Calculated properties

Crystal  System  Theory  Remark  Log10 of the rate constant of crossing the barrier in s⁻¹ (from the adsorbed state, 100 °C)  Log10 of the rate constant of crossing the barrier in s⁻¹ (from the adsorbed state, 200 °C)  Log10 of the rate constant of crossing the barrier in s⁻¹ (from the adsorbed state, 300 °C)  Log10 of the rate constant of crossing the barrier in s⁻¹ (from the adsorbed state, 400 °C)
α-cristobalite SiO2(101) with 4.9 single silanols per nm²  reaction O-Sb(NMe2)2* + H2O + H2O → O-Sb(NMe2)(OH)* + HNMe2 + H2O (co-reactant's ligand exchange; following O-H* + Sb(NMe2)3 → O-Sb(NMe2)2* + HNMe2; the grafted Sb is bonded to one O of the surface), 1.63 nm² cell  transition-state theory on rev-vdW-DF2//r2SCAN+rVV10  r2SCAN+rVV10 missed its lab check on barriers; the products lie above the transition state  8.2  8.9  9.3  9.6